When Rb2TlAlSb2 (Ibam) is calculated with r²SCAN+rVV10, the formation energy per atom is -0.4 eV per atom.
We ran r²SCAN+rVV10 on HgLiRbTe₂ (I4̄m2) and found that its formation energy per atom is -0.9 eV per atom.
When Fe₄ZrY (F4̄3m) is calculated with DFT (r2SCAN), the formation energy per atom is -0.1 eV per atom.
When NiPSe (P2₁3) is calculated with DFT (r2SCAN), the formation energy per atom is -0.3 eV per atom.
We ran DFT (r2SCAN) on Au₂Mg₃ (P3̄m1) and found that its formation energy per atom is -0.5 eV per atom.
When Y2PdPt3Al2 (P3m1) is calculated with DFT (r2SCAN), the formation energy per atom is -1.2 eV per atom.
When In₂Mg₃Ca (C2/m) is calculated with DFT (r2SCAN), the formation energy per atom is -0.3 eV per atom.
When PbAg₂Rb₃Cl₉ (P3̄m1) is calculated with r²SCAN+rVV10, the formation energy per atom is -1.5 eV per atom.
When OsCs₂F₆ (I4/mmm) is calculated with DFT (r2SCAN), the formation energy per atom is -2.5 eV per atom.
We ran DFT (r2SCAN) on PbTh₇ (Fm3̄m) and found that its formation energy per atom is -0.1 eV per atom.
When ZnH₂S₂O₈ (P2₁/c) is calculated with DFT (r2SCAN), the formation energy per atom is -1.4 eV per atom.
When ScZr3Rh4 (Pmmm) is calculated with DFT (r2SCAN), the formation energy per atom is -0.9 eV per atom.